Computed values

At the r²SCAN level, La7Ru2Sn2 [Imm2] shows a La–Ru nearest-neighbor distance of 2.60 angstrom and a La–Sn nearest-neighbor distance of 3.23 angstrom.
At the r²SCAN level, AgRh2Se4 [Fd-3m, No. 227] shows a Rh–Se nearest-neighbor distance of 2.49 angstrom and an Ag–Se nearest-neighbor distance of 2.57 angstrom.
At the r²SCAN level, Cu2HgMnS4 [I-42m] shows a Cu–S nearest-neighbor distance of 2.27 angstrom, a Mn–S nearest-neighbor distance of 2.29 angstrom and a Hg–S nearest-neighbor distance of 2.56 angstrom.
At the r²SCAN level, Ca2CrH6 [Fm-3m, No. 225] shows a Cr–H nearest-neighbor distance of 1.71 angstrom and a Ca–H nearest-neighbor distance of 2.54 angstrom.
At the r2SCAN+U+rVV10 level, TlAgFeCl5 [C2/c, No. 15] shows a Fe–Cl nearest-neighbor distance of 2.21 angstrom, an Ag–Cl nearest-neighbor distance of 2.43 angstrom and a Tl–Cl nearest-neighbor distance of 3.00 angstrom.
At the r2SCAN+rVV10 level, Ra4PBr4 [C2/m, No. 12] shows a Ra–P nearest-neighbor distance of 3.24 angstrom and a Ra–Br nearest-neighbor distance of 3.37 angstrom.
At the r²SCAN level, BaAuSn2 [Cmcm, No. 63] shows an Au–Sn nearest-neighbor distance of 2.83 angstrom and a Ba–Sn nearest-neighbor distance of 3.49 angstrom.
According to r2SCAN+rVV10, Rb2RhCl6 [Fm-3m, No. 225] has a Rh–Cl nearest-neighbor distance of 2.32 angstrom and a Rb–Cl nearest-neighbor distance of 3.45 angstrom.